First-principles data

Crystal	Symmetry	System	Method	Remark	Result
cubic disodium molybdate	-	+1% biaxial strain in the (001) plane	r²SCAN	-	energy relative to the unstrained cell 1.005 meV/atom; mean in-plane stress, positive in tension 1.175 GPa
ZrTi2V2N5	Immm	+1% biaxial strain in the (001) plane, other dimensions held	SevenNet-l3i5 (machine-learned potential)	-	energy relative to the unstrained cell 3.822 meV/atom; mean in-plane stress, positive in tension 6.063 GPa
hafnium indium carbide MAX phase	-	+1.5% biaxial strain in the (0001) plane	PET-MAD-S 1.6 (machine-learned potential)	-	energy relative to the unstrained cell 6.458 meV/atom; mean in-plane stress, positive in tension 3.587 GPa
Ni3Pd3FeMn	Amm2	+3% biaxial strain in the (001) plane	PET-OMat-S (machine-learned potential)	-	energy relative to the unstrained cell 12.29 meV/atom; mean in-plane stress, positive in tension 4.712 GPa
Ga4Fe6Li	R-3m	-4.5% biaxial strain in the (0001) plane, other dimensions held	GGA-PBEsol	doubtful	energy relative to the unstrained cell 77.31 meV/atom
fluorite CdF2	Fm-3m	-4.5% uniaxial strain along [110]	PET-OMat-S (machine-learned potential)	-	energy relative to the unstrained cell 5.161 meV/atom; uniaxial stress, positive in tension -2.836 GPa
NiCo2Rh	Pmm2	-1.2% uniaxial strain along [010]	PET-OMat-S (machine-learned potential)	-	energy relative to the unstrained cell 1.499 meV/atom; uniaxial stress, positive in tension -3.339 GPa
GeSi2	P3m1	-2% uniaxial strain along [0001]	Tersoff (force field)	-	energy relative to the unstrained cell 4.374 meV/atom; uniaxial stress, positive in tension -3.359 GPa
NbOBrI	-	sheet, +3% biaxial strain in its plane	GGA-PBE	-	energy relative to the unstrained cell 12.64 meV/atom; mean in-plane stress, positive in tension 1.789 N/m
GeSiO4	C2221	+0.5% biaxial strain in the (010) plane	DFT-LDA	-	energy relative to the unstrained cell 0.101 meV/atom; mean in-plane stress, positive in tension 0.244 GPa
GeSiC2	P3m1	+2% biaxial strain in the (0001) plane, other dimensions held	GGA-PBE	-	energy relative to the unstrained cell 14.02 meV/atom; mean in-plane stress, positive in tension 9.576 GPa
strontium thioindate	Cccm	+4.5% shear strain between [010] and [100]	PET-OMat-S (machine-learned potential)	-	energy relative to the unstrained cell 2.667 meV/atom; shear stress 0.701 GPa
SnSi2CGe2	Cm	+2.4% biaxial strain in the (001) plane	PET-MAD-S 1.6 (machine-learned potential)	-	energy relative to the unstrained cell 11.05 meV/atom; mean in-plane stress, positive in tension 3.786 GPa
NiTi2HfSi4	Pm	+0.75% biaxial strain in the (100) plane	PET-OMat-S (machine-learned potential)	-	energy relative to the unstrained cell 0.911 meV/atom; mean in-plane stress, positive in tension 1.309 GPa
Ge3Si3N8	Pm	+2% biaxial strain in the (010) plane, other dimensions held	PET-OMat-S (machine-learned potential)	-	energy relative to the unstrained cell 13.65 meV/atom; mean in-plane stress, positive in tension 9.080 GPa
Ge3Si7	R3m	+1.6% biaxial strain in the (010) plane	GGA-PBEsol	-	energy relative to the unstrained cell 6.270 meV/atom; mean in-plane stress, positive in tension 2.968 GPa